crystal  symmetry  method  largest atomic spin magnetic moment [μB]
Ni₂SO₆  #136  PBE+U  1.700